Within DFT-r2SCAN, wurtzite boron phosphide ((0001) in-plane biaxial strain of +1%) (remark: doubtful) is found to have an electron band mass of 0.34 m₀. Measurements on unstrained BP (zincblende, F-43m) find an electron mass of 0.67 m_e (300 K). Within rVV10, CoNi2Si6 in P-3m1, no. 164 (strained +2.25% in shear between [1-100] and [0001]) is found to have an average DOS within approximately ±0.2 eV of the Fermi level of 0.218 states/eV per atom. Al4PAs2Sb in Pmm2, no. 25 was studied in GFN1-xTB (tight binding), where its lowest optical-branch frequency at the BZ center (negative for an imaginary mode) equals -34.01 1/cm. FeCoNi2 in F-43m, no. 216 was studied in EAM (force field) (remark: without LO-TO splitting), where its top zone-centre optical mode equals 276 1/cm. vacancy-ordered double perovskite rubidium hexaiodoplatinate was studied in DFT-PBE, where its electron band mass equals 0.38 m₀. Ga3P2As in I-4m2, no. 119 (lattice fixed to that of In3P2As) was studied in MACE-MPA-0 (machine-learned potential), where its modulus of rigidity (Hill average) equals 28.39 GPa, its polycrystalline Young's modulus (Hill) equals 55.53 GPa, its elastic tensor component C11 equals 56.97 GPa, its elastic tensor component C12 equals -7.68 GPa, its elastic tensor component C13 equals 3.00 GPa and its elastic tensor component C33 equals 49.12 GPa. Fe3PdNi2 in C2/m (+2% biaxial strain in the (001) plane) was studied in DFT-PBEsol, where its distance from palladium to the furthest atom in its first coordination sphere equals 2.638 Å and its out-of-plane strain ε_⊥ for the (001) orientation equals -1.661 %. Ti3Mn in Pm-3m, no. 221 was studied in DFT-PBEsol, where its theoretical density equals 5.424 g/cm3, its average nearest-neighbour interatomic distance equals 2.780 Å, its unit cell dimension a equals 3.932 Å and its mean distance between the titanium site and the 12 closest atoms equals 2.780 Å. NiAg in R-3m, no. 166 (lattice fixed to that of NiCu) was studied in DFT-r2SCAN, where its average DOS within approximately ±0.2 eV of the Fermi level equals 0.652 states/eV per atom, its average Fermi velocity equals 4.399 10⁵ m/s, its DOS spin polarization near E_F equals -28.97 % and its maximum atom-resolved spin moment equals 0.154 μ_B. RbClF2 in R-3m was studied in DFT-PBEsol, where its theoretical density equals 3.480 g/cm3, its average nearest-neighbour interatomic distance equals 2.113 Å, its unit cell dimension a equals 5.269 Å, its cell length c equals 9.464 Å and its mean distance between the rubidium site and the 2 closest atoms equals 2.872 Å. Within DFT-PBE, SnSi7 in Cm (+3% uniaxial strain along [100]) (remark: doubtful: the gap is so narrow that the bands may be crossed or inverted) is found to have a calculated minimum direct energy gap of 0.248 eV. AuScZn2 in Fm-3m, no. 225 (lattice fixed to that of AuAgZn2) was studied in PET-MAD-S 1.6 (machine-learned potential) (remark: without LO-TO splitting), where its top zone-centre optical mode equals 266 1/cm. AlSbNP in P3m1, no. 156 was studied in rev-vdW-DF2, where its formation energy from the elements equals -0.23 eV per atom. CuInPI in I212121 (+1.5% shear strain between [010] and [001]) was studied in DFT-PBE (remark: doubtful: the gap is so narrow that the bands may be inverted), where its directional harmonic mean hole mass ⟨1/m_h*⟩⁻¹ equals 0.177 m₀. Pb2SnTiO6 in P4/mmm, no. 123 was studied in DFT-PBEsol (remark: doubtful), where its electron band mass equals 0.70 m₀. GeIn in Pm-3m, no. 221 was studied in DFT-PBEsol, where its average DOS within approximately ±0.2 eV of the Fermi level equals 0.491 states/eV per atom, its average Fermi velocity equals 12.39 10⁵ m/s, its elastic tensor component C11 equals 52.00 GPa, its elastic tensor component C12 equals 64.69 GPa and its elastic tensor component C44 equals 13.61 GPa.